Calculated properties

1. hexagonal Ca$_3$As$_2$P [P$\bar{6}$2m], uniaxial ε_[0001] = +1.5%, ε$_⊥$ = 0: DFT-HSE06 lowest optical phonon at the zone centre (negative if imaginary) 89.24 cm⁻¹
2. Bi2STeI2 [P3m1]: DFT (LDA) formation energy -0.5 eV per atom
3. tetragonal ZrNiSi [P4/nmm]: DFT-PBEsol formation energy -0.9 eV per atom
4. HfNbTi2N2 [Pm]: optB88-vdW density of states within about 0.2 eV of the Fermi level 0.475 states/eV per atom
5. tetragonal LaBi$_2$O$_4$Cl [P4/mmm]: PBEsol+D3(BJ)+U volume 17 Å³ per atom
6. rhombohedral PdSiF$_6$ [R$\bar{3}$m]: PET-MAD-S 1.6 (machine-learned potential) lowest optical phonon at the zone centre (negative if imaginary) -168.7 cm⁻¹
7. cubic MoCd$_4$ [Im$\bar{3}$m]: DFT-PBEsol formation energy 0.7 eV per atom
8. tetragonal TaAl$_2$ [P4/nmm]: DFT-HSE06 density of states within about 0.2 eV of the Fermi level 0.688 states/eV per atom
9. monoclinic Tl$_2$PdHgI$_6$ [C2/m]: mBEEF (remark: doubtful: it includes the strain energy of another functional's geometry) formation energy -0.6 eV per atom
10. tetragonal CaGa$_3$Al [I4mm]: r2SCAN-L density of states within about 0.2 eV of the Fermi level 0.183 states/eV per atom
11. RbN3 [P4/mmm]: PET-OMat-S (machine-learned potential) formation energy -0.2 eV per atom; vs expt.: RbN3 (I4/mcm): formation enthalpy -0.29 kJ/mol
12. cubic RhAsSe [P2$_1$3]: DFT-r2SCAN formation energy -0.7 eV per atom
13. monoclinic GaSeI [C2/m]: rVV10 calculated band gap 0.8 eV
14. orthorhombic strontium titanium oxide (SrTiO$_3$) [Imma]: DFT-r2SCAN density 5.113 g/cm³, mean distance to the nearest neighbour 2.093 Å, lattice constant a 5.523 Å, lattice constant b 7.805 Å, lattice constant c 5.530 Å, mean distance from Sr to its 5 nearest neighbours 2.688 Å; vs expt.: SrTiO3 (isometric, Pm-3m): density 5.13 g/cm³ (single crystal)
15. rhombohedral Mg$_3$Sc$_2$O$_6$ [R3m]: r2SCAN+D3(BJ)-ATM electron effective mass 0.79 electron masses
16. monoclinic V$_4$Se$_5$S$_3$ [Cm]: HSE06+D3(BJ) (remark: doubtful: the cell isn't fully relaxed) calculated band gap 0.0 eV